A15 Mo3Al (Pm-3n) by r²SCAN -> formation energy -0.3 eV atom⁻¹
triclinic C4H4BrCu3N6 (P-1) by r2SCAN+rVV10 -> formation energy 0.0 eV atom⁻¹
Y5SnSe5 (C2/m) by r2SCAN+rVV10 -> formation energy -1.9 eV atom⁻¹
hexagonal Al3Ge2ZnZr3 (P-62m) by r²SCAN -> formation energy -0.6 eV atom⁻¹
orthorhombic IrPtVW (Pmmm) by r²SCAN -> formation energy -0.4 eV atom⁻¹
orthorhombic AuBPd3 (Amm2) by r²SCAN -> formation energy -0.2 eV atom⁻¹
rhombohedral AlPd2Zr (R-3m) by r²SCAN -> formation energy -0.8 eV atom⁻¹
La4Ni2GaGe4 (C2/m) by r²SCAN -> formation energy -0.8 eV atom⁻¹